Simulation summary

* 4H-silicon carbide, substitutional Sc on the Si site adjacent to substitutional F on the C site, 4H polytype, charge +1, spin 1/2, on the hexagonal site of C and the quasi-cubic site of Si, about Cs symmetry, nucleus: C with 4 Si at 1.87 to 1.89 Å, 4.57 Å from the atom with the most spin: r2SCAN on HSE06 geometries (remark: in a test radical the isotropic part was over 25% off the all-electron value) isotropic ¹³C hyperfine coupling a 16.2 MHz, axial ¹³C hyperfine coupling b (A∥ = a + 2b) 1.96 MHz
* reaction Ir(MeCp)(cod)* → Ir(cod)* + (MeCp)* on Ir(211) precovered with 7.7 CO per nm², 1.82 nm² cell, cod: 1,5-cyclooctadiene: harmonic transition-state theory on r2SCAN+rVV10//rev-vdW-DF2 (remark: the same calculation in rev-vdW-DF2 missed its lab check on clean surfaces' barriers; no saddle, and the path may rise further; may be too fast, as any rise to the separated fragments isn't counted) log10 of the forward rate constant in s⁻¹ (200 °C) 4.3, log10 of the forward rate constant in s⁻¹ (300 °C) 5.5, log10 of the forward rate constant in s⁻¹ (400 °C) 6.3, log10 of the reaction probability per collision from the gas (300 °C, if the layer doesn't block it) 0.0
* Ar impurity at the Sigma 3 (111) symmetric tilt boundary about [1-10] in bcc Mo, one solute atom per 0.69 nm²: DFT-r2SCAN (remark: only its sign was checked against measurements) Rice-Wang change in the work of separation per solute atom (negative if embrittling) (solute at its most stable site on either fracture surface) -6.67 eV, change in the work of separation per area (solute at its most stable site on either fracture surface) -1.55 J/m²
* gas-phase reaction GaMe(NMe2)2 → GaMe(NMe2) + NMe2: a collision-limit estimate on r2SCAN-D4//PBE0-D3(BJ) (remark: not checked against measurements) log10 of an upper bound on the high-pressure rate constant in s⁻¹ (400 °C) -2.2